Calculated properties

TaN in P-6m2, no. 187, Cl hopping between interstitial positions, Cl on the N site with that atom kicked out in the ground state, along the fastest diffusion direction, [001], HCl and H2 at 1 bar each, assuming a dilute solution and no compound formation | PBEsol + harmonic transition-state theory on rescaled r2SCAN geometries and vibrations (remark: not checked against measurements; the small cell strains the interstitial, raising its energy; the small cell strains the saddle, raising its energy; a lower path may have been missed; reaching this path from the most stable site may cost more) | log10 P (permeability in atoms/m/s, T = 100 °C) -164.0 | log10 P (permeability in atoms/m/s, T = 400 °C) -83.3 | log10 P (permeability in atoms/m/s, T = 800 °C) -45.9
Ti2AlC in P63/mmc, no. 194, N hopping between interstitial positions, direction of highest diffusivity, in the (001) plane, exposed to N2 at 1 bar, treated as a dilute solid solution with no compound precipitation | RPBE + harmonic transition-state theory on rescaled r2SCAN geometries and vibrations (remark: not checked against measurements; reaching this path from the most stable site may cost more; beyond the dilute limit, so only a formal value) | log10 P (permeability in atoms/m/s, T = 100 °C) 12.4 | log10 P (permeability in atoms/m/s, T = 400 °C) 15.0 | log10 P (permeability in atoms/m/s, T = 800 °C) 16.3
W2C in P-31m, no. 162, O hopping between interstitial positions, fastest diffusion direction, in the (001) plane, p(H2O) = p(H2) = 1 bar, assuming a dilute solution and no compound formation | PBEsol + harmonic transition-state theory on rescaled r2SCAN geometries and vibrations (remark: not checked against measurements) | log10 P (permeability in atoms/m/s, T = 100 °C) -20.2 | log10 P (permeability in atoms/m/s, T = 400 °C) -2.4 | log10 P (permeability in atoms/m/s, T = 800 °C) 6.0
Ti2N in P42/mnm, no. 136, P hopping between interstitial positions, P on the N site with that atom kicked out in the ground state, along the fastest diffusion direction, [001], PH3 and H2 at 1 bar each, assuming a dilute solution and no compound formation | r2SCAN + harmonic transition-state theory (remark: not checked against measurements; the lowest interstitial has a host atom off its site, which may take a high barrier to reach; in the undisturbed crystal it would dissolve less, bind to vacancies more strongly and perhaps move faster; one saddle of the network is mostly a move of host atoms, with an assumed prefactor; a lower path may have been missed; reaching this path from the most stable site may cost more) | log10 P (permeability in atoms/m/s, T = 100 °C) 5.1 | log10 P (permeability in atoms/m/s, T = 400 °C) 12.6
Ni in Fm-3m, no. 225, S hopping between interstitial positions, ferromagnetic state, S2 pressure of 1 bar, extrapolated from the dilute limit, ignoring compound formation | PBEsol + harmonic transition-state theory on rescaled RPBE geometries and vibrations (remark: not checked against measurements) | log10 P (permeability in atoms/m/s, T = 100 °C) -11.2 | log10 P (permeability in atoms/m/s, T = 400 °C) 2.0 | log10 P (permeability in atoms/m/s, T = 800 °C) 8.1
TiSi2 in Cmcm, He migration by the interstitial mechanism, in the fastest direction, along [001], under 1 bar of He, as if the solution stayed dilute and no compound formed | r2SCAN+rVV10 + harmonic transition-state theory on rescaled r2SCAN geometries and vibrations (remark: not checked against measurements; the barrier within one plane is at rougher settings; reaching this path from the most stable site may cost more) | log10 P (permeability in atoms/m/s, T = 100 °C) -51.4 | log10 P (permeability in atoms/m/s, T = 400 °C) -21.5 | log10 P (permeability in atoms/m/s, T = 800 °C) -7.7
Al in Fm-3m, no. 225, Br hopping between interstitial positions, HBr and H2 partial pressures of 1 bar each, dilute-solution approximation, compound formation neglected | r2SCAN+rVV10 + harmonic transition-state theory on rescaled r2SCAN geometries and vibrations (remark: not checked against measurements; the small cell strains the interstitial, raising its energy; the small cell strains the saddle, raising its energy; the barrier differs much at the rougher settings that chose the path) | log10 P (permeability in atoms/m/s, T = 100 °C) -58.6 | log10 P (permeability in atoms/m/s, T = 400 °C) -24.6 | log10 P (permeability in atoms/m/s, T = 800 °C) -8.8
Ta4N5 in I4/m, no. 87, O hopping between interstitial positions, fastest diffusion direction [001], 1 bar O2, dilute limit assumed, compound formation neglected | RPBE + harmonic transition-state theory on rescaled r2SCAN geometries and vibrations (remark: not checked against measurements) | log10 P (permeability in atoms/m/s, T = 100 °C) -22.2 | log10 P (permeability in atoms/m/s, T = 400 °C) -4.5 | log10 P (permeability in atoms/m/s, T = 800 °C) 3.8
W in Pm-3n, I migration by the interstitial mechanism, under 1 bar of I2, as if the solution stayed dilute and no compound formed | r2SCAN+rVV10 + harmonic transition-state theory on rescaled r2SCAN geometries and vibrations (remark: not checked against measurements; the small cell strains the interstitial, raising its energy; the small cell strains the saddle, raising its energy) | log10 P (permeability in atoms/m/s, T = 100 °C) -155.3 | log10 P (permeability in atoms/m/s, T = 400 °C) -78.6 | log10 P (permeability in atoms/m/s, T = 800 °C) -42.9
Mo2C in Pbcn, no. 60, B hopping between interstitial positions, parallel to [001], where diffusion is fastest, B2H6 and H2 partial pressures of 1 bar each, dilute-solution approximation, ignoring compound formation | r2SCAN+rVV10 + harmonic transition-state theory on rescaled r2SCAN geometries and vibrations (remark: not checked against measurements; one saddle of the network is mostly a move of host atoms, with an assumed prefactor) | log10 P (permeability in atoms/m/s, T = 100 °C) -9.6